Simulation summary

Si (Fd-3m) with Be on 3.12% of the Si sites (1.5×10²¹ cm⁻³), periodic array of neutral dopants, at the undoped r2SCAN lattice, no spin-orbit coupling
functional: HSE06 on r2SCAN geometries
remark: not checked against measurements
dopant scattering potential for holes (rms matrix element times cell volume, between states 0.82 Å⁻¹ apart and 0.32 eV from the band edge): 130 eV Å³

bulk CdTe (F-43m) in which 3.12% of the tellurium sites are occupied by nitrogen (impurity density 4.5×10²⁰ cm⁻³), periodically arranged neutral impurities, cell dimensions from r2SCAN+rVV10 for the undoped crystal, no spin-orbit interaction
functional: DFT (r2SCAN)
remark: not checked against measurements
dopant scattering potential for holes (rms matrix element times cell volume, between states 0.48 Å⁻¹ apart and 0.18 eV from the band edge): 56 eV Å³